r2SCAN+rVV10 gives Al₄N₁₃Na₂RbTi₆ (P3m1) a decomposition energy (negative if stable) of 35 meV atom⁻¹. r2SCAN gives tetragonal pentavanadium trisilicide a crystallographic density Dx of 5.48 g cm⁻³, a decomposition energy (negative if stable) of -74 meV atom⁻¹, a cohesive energy Ec of 5.29 eV/atom and a density of states at the Fermi energy of 0.58 per eV per atom. In experiments on it, the density is 5.321 g/cm³ (X-ray). PBEsol gives BaCs₂Ga₄O₃₂Sb₈Zn₄ (P4̄) a crystallographic density Dx of 6.14 g cm⁻³ and a decomposition energy (negative if stable) of 39 meV atom⁻¹. r2SCAN predicts that DyMgNaSe₃ (P2₁/c) has a shear modulus of 29 GPa and an E-modulus of 72 GPa. r2SCAN predicts that a (001)-oriented B₁₂Ta₂V₃ surface (C2/m) has a vacuum work function of 6.37 eV. r2SCAN gives BaIr₆Tb₂ (P3̄m1) a heat of formation of -0.65 eV/atom. r2SCAN gives B₄In₃K₂N₄Sn₂ (P6̄m2) a heat of formation of -0.77 eV/atom. r2SCAN, against HSE06's band edges predicts that interstitial H in SrAgCuTe2 (Pnma) has a formation energy of H_i⁺ at the VBM of 1.39 eV.